Q: What does r2SCAN meta-GGA give for the Ni3Mg2Si Laves phase (10-17) surface (no spin)?
A: The surface energy is 1.98 J/m2.

Task: estimate the r2SCAN+rVV10 result for Bi3In2K [P-421m].
Answer: elongation of the equilibrium shape 1.07, flatness of the equilibrium shape 1, share of the equilibrium shape on its main form of face 42 %, mean surface energy of the equilibrium shape 0.427 J/m², formation energy of a 5 nm particle -0.103 eV per atom and sphericity of the equilibrium shape 0.96

Q: What does r2SCAN+U give for the neutral manganese vacancy (VMn) in manganese dihydrogen pyrophosphate [C2/c]?
A: The change of the net moment by a vacancy is 3.89 μB.

Task: estimate the r2SCAN meta-GGA result for the neutral nitrogen vacancy (VN) in TaZr4N4 [I4/m] (N-rich).
Answer: formation energy 3.80 eV

Q: What does r2SCAN meta-GGA give for the neutral iron vacancy (VFe) in Fe4TmGe2 [P42/mnm] (remark: 4f moments left out)?
A: The change of the net moment by a vacancy is -2.11 μB.

Task: estimate the r2SCAN+rVV10 result for the ThTl2Se3 (10-1) surface [P21/m].
Answer: surface energy 0.25 J/m2

Task: estimate the r2SCAN meta-GGA result for the Co2TaB2 (31-1) surface [C2/m] (slab: large).
Answer: adsorption energy of H by r2SCAN -0.61 eV, adsorption energy of CH3 by r2SCAN -0.13 eV and adsorption energy of H less that of CH3 by r2SCAN -0.48 eV

Task: estimate the r2SCAN meta-GGA result for Co3Ra4O10 [P21/c].
Answer: volume 14.5 Å³/atom